First-principles data

DD-PBE0 on HSE06 geometries gives a defect pair of Ca on the Ga site and Cl on the O site in monoclinic Ga₂O₃ (charge +2, spin 1, on the Ga site with 4 O at a mean 1.84 Å and the O site with 3 Ga at a mean 1.91 Å, about C1 symmetry, nucleus: Ca with 6 O at 2.11 to 2.58 Å and 1 Cl at 2.60 Å, part of the defect, 2.18 Å from the atom with the most spin) a ⁴³Ca quadrupolar coupling constant CQ of -3.71 MHz and a Voronoi spin population of the atom of 0.010 electrons.

DD-PBE0 on HSE06 geometries gives a defect pair of Ca on the Al site and a H interstitial defect in 2H-AlN (charge +1, spin 1/2, about C1 symmetry, nucleus: Ca with 5 N at 2.17 to 2.86 Å, part of the defect, 2.24 Å from the atom with the most spin) a ⁴³Ca quadrupolar coupling constant CQ of -3.76 MHz and a Voronoi spin population of the atom of 0.049 electrons.

PBEsol on HSE06 geometries predicts that a defect pair of Ca on the Ga site and Fe on the Ga site in hexagonal GaN (charge -1, spin 5/2, about Cs symmetry, nucleus: Ca with 4 N at 2.22 to 2.24 Å, part of the defect, 3.17 Å from the atom with the most spin) has a ⁴³Ca quadrupolar coupling constant CQ of -0.32 MHz and a Voronoi spin population of the atom of 0.021 electrons.

HSE06 gives a defect pair of Ca on the Y site and F on the O site in bixbyite Y₂O₃ (charge -1, spin 1/2, on the Y site with 6 O at a mean 2.28 Å, about C1 symmetry, nucleus: Ca with 5 O at 2.27 to 2.38 Å and 1 F at 2.30 Å, part of the defect, 4.24 Å from the atom with the most spin) a ⁴³Ca quadrupolar coupling constant CQ of -4.08 MHz, an EFG asymmetry parameter η of 0.07, a Voronoi spin population of the atom of 0.001 electrons and a s-orbital spin population in the atom's PAW sphere of 0.001 electrons.